DFT results

[r²SCAN] tetragonal CoFeTi2 (P4/mmm): density of states within about 0.4 eV of the Fermi energy = 0.509 states/eV per atom, spin polarisation in the vicinity of the Fermi level = 54.15 %, maximum local spin moment = 1.176 Bohr magnetons
[optB88-vdW] orthorhombic GaMg6Sb (Pmm2): density of states within about 0.4 eV of the Fermi energy = 0.431 states/eV per atom
[PBE] orthorhombic Al4TaTi (Amm2), V_Al (q = 0) defect (site 3 of 4), calculated in a cell of 36 atoms: mean outward NN displacement Δr around the defect = -0.028 Å, largest atomic shift in the host crystal = 0.111 Å
[r2SCAN+rVV10] TiPtSe2Te2 (Pm): density of states within about 0.4 eV of the Fermi energy = 0.221 states/eV per atom
[PBE] C15 Co2Nb (Fd-3m), Nb_Co (q = 0) defect, calculated in a cell of 24 atoms: density of states within about 0.4 eV of the Fermi energy = 1.451 states/eV per atom, maximum local spin moment = 0.002 Bohr magnetons
[PBEsol] δ-NW, (11-20) facet, 5.7 Å thin film (remark: doubtful: it includes the strain energy of another functional's geometry): γ_surf = 2.38 J m⁻²
[r²SCAN] cubic ordered Sc0.75In0.25N (Pm-3m): mean atomic volume = 11.8 Å3/atom
[PBEsol] NiAs-type CrSb, (11-20) facet, 5.9 Å thin film: γ_surf = 1.34 J m⁻²